Calculated properties

* AuO6Pt2Zn (Cmmm): r2SCAN energy width ΔE of the hyperbolic window 0.25 eV, absorptive part ε2 of the interband dielectric function averaged from 800 to 2500 nm 1.4
* YNi2Al (Pmma): r2SCAN energy width ΔE of the hyperbolic window 0.00 eV, absorptive part ε2 of the interband dielectric function averaged from 800 to 2500 nm 44
* CaPtSn (P-62m): r2SCAN energy width ΔE of the hyperbolic window 0.00 eV, absorptive part ε2 of the interband dielectric function averaged from 800 to 2500 nm 29
* GaScZn (P6_3mc): r2SCAN energy width ΔE of the hyperbolic window 0.02 eV, absorptive part ε2 of the interband dielectric function averaged from 800 to 2500 nm 24
* Ba2Ge2Ni3 (Pmma): r2SCAN energy width ΔE of the hyperbolic window 0.00 eV, absorptive part ε2 of the interband dielectric function averaged from 800 to 2500 nm 28
* Ga4Ni5Zn (P4/mmm): r2SCAN energy width ΔE of the hyperbolic window 0.00 eV, absorptive part ε2 of the interband dielectric function averaged from 800 to 2500 nm 9.3
* Hf4In5Rh2 (P2/m): r2SCAN energy width ΔE of the hyperbolic window 0.00 eV, absorptive part ε2 of the interband dielectric function averaged from 800 to 2500 nm 40
* LaPt3 (R-3m): r2SCAN energy width ΔE of the hyperbolic window 0.00 eV, absorptive part ε2 of the interband dielectric function averaged from 800 to 2500 nm 43
* AcIn2Mg2 (I4/mmm): r2SCAN energy width ΔE of the hyperbolic window 0.00 eV, absorptive part ε2 of the interband dielectric function averaged from 800 to 2500 nm 35
* InNiY (Pnma): r2SCAN energy width ΔE of the hyperbolic window 0.00 eV, absorptive part ε2 of the interband dielectric function averaged from 800 to 2500 nm 38
* Ca3Zn8In3 (Immm): r2SCAN energy width ΔE of the hyperbolic window 0.00 eV, absorptive part ε2 of the interband dielectric function averaged from 800 to 2500 nm 54
* AuHf4InN2 (P-6m2): r2SCAN energy width ΔE of the hyperbolic window 0.00 eV, absorptive part ε2 of the interband dielectric function averaged from 800 to 2500 nm 31
* ZrAg5 (C2/m): r2SCAN energy width ΔE of the hyperbolic window 0.00 eV, absorptive part ε2 of the interband dielectric function averaged from 800 to 2500 nm 38
* Mo6NbW5 (Immm): r2SCAN energy width ΔE of the hyperbolic window 0.00 eV, absorptive part ε2 of the interband dielectric function averaged from 800 to 2500 nm 31
* AgCu2In3Mg3 (P-62m): r2SCAN energy width ΔE of the hyperbolic window 0.00 eV, absorptive part ε2 of the interband dielectric function averaged from 800 to 2500 nm 54
* MgScY2 (Imm2): r2SCAN energy width ΔE of the hyperbolic window 0.00 eV, absorptive part ε2 of the interband dielectric function averaged from 800 to 2500 nm 30
* PtAuGa4 (P4/mmm): r2SCAN energy width ΔE of the hyperbolic window 0.00 eV, absorptive part ε2 of the interband dielectric function averaged from 800 to 2500 nm 25
* LuOs2Si2 (I4/mmm): r2SCAN energy width ΔE of the hyperbolic window 0.00 eV, absorptive part ε2 of the interband dielectric function averaged from 800 to 2500 nm 27
* La10Sb3Te3 (P-62m): r2SCAN+rVV10 energy width ΔE of the hyperbolic window 0.00 eV, absorptive part ε2 of the interband dielectric function averaged from 800 to 2500 nm 28
* Sr2Au3Zn4Sn (P-4m2): r2SCAN energy width ΔE of the hyperbolic window 0.00 eV, absorptive part ε2 of the interband dielectric function averaged from 800 to 2500 nm 33
* Bi2P2Pt7Zn (I4/mmm): r2SCAN energy width ΔE of the hyperbolic window 0.00 eV, absorptive part ε2 of the interband dielectric function averaged from 800 to 2500 nm 45
* Au5Al2Sn2 (P-1): r2SCAN energy width ΔE of the hyperbolic window 0.00 eV, absorptive part ε2 of the interband dielectric function averaged from 800 to 2500 nm 56
* Sr2Cu2Zn15 (R-3m): r2SCAN energy width ΔE of the hyperbolic window 0.00 eV, absorptive part ε2 of the interband dielectric function averaged from 800 to 2500 nm 55
* Al2PdY3 (P4/mmm): r2SCAN energy width ΔE of the hyperbolic window 0.00 eV, absorptive part ε2 of the interband dielectric function averaged from 800 to 2500 nm 32